DFT results

PBEsol on rescaled r2SCAN geometries run on TiN in Fm-3m, cleavage through a sheet of C on N sites in the (100) plane, 2.79 C per nm² or 1 per 4 primitive cells of the plane, neutral cell, cut between atomic planes 2.12 Å apart, with Ti and N outermost on both sides (remark: not checked against measurements) finished: change in the relaxed work of separation per C atom (its segregation energy from the crystal to the new surface, negative if it embrittles) = 0.21 eV, relative change in the relaxed work of separation (from the pure crystal's) = 3.2 %, relaxed work of separation (both faces together) = 3.07 J/m²